hexagonal SnMn$_{3}$Ge$_{2}$ [P6/mmm, no. 191] / PBEsol / electronic density of states near the Fermi level (within about 0.4 eV) 0.608 states/eV per atom / electron spin polarization in an energy window around E$_{F}$ -7.33 % / highest spin magnetic moment among all atomic sites 2.002 μ_B
Zr$_{3}$S$_{2}$Se$_{4}$, Bi incorporated on the Se sublattice (site 1 of 2) in a sheet, 1-in-12 replacement / r2SCAN+D3(BJ)-ATM / energy of substitution 3.0 eV
hexagonal AgBaSi [P6$_{3}$/mmc, no. 194] / r2SCAN / unit-cell parameter a 4.432 Å / lattice parameter c 9.897 Å / crystal density 5.392 g/cm³ / mean nearest-neighbour distance 2.892 Å / minimum distance between any two atoms 2.559 Å
monoclinic Mn$_{2}$PbI$_{6}$ [C2/m, no. 12], free-standing 2D crystal, thickness 1 layer / HSE06+D3 / calculated band-gap energy 3.7 eV
(001)-oriented tetragonal Bi$_{4}$Hf$_{5}$ surface [I4/m, no. 87], film 7.6 angstroms in thickness / PET-OMat-S (machine-learned potential) / specific surface energy 1.1 J m-2
(001)-oriented monoclinic Rh$_{2}$SrAs$_{2}$ surface [P2$_{1}$/c, no. 14], film 16.7 angstroms in thickness / r2SCAN+SOC (remark: doubtful: it includes the strain energy of another functional's geometry) / specific surface energy 0.9 J m-2
CaIn2Ir4Sn4 [I-42m], (001) surface, 9.6 Å film / r2SCAN+SOC / calculated band-gap energy 0.0 eV
(010)-oriented monoclinic K$_{2}$S$_{2}$O$_{5}$ surface [P2$_{1}$/m, no. 11], film 9.2 angstroms in thickness / HISS / calculated band-gap energy 5.1 eV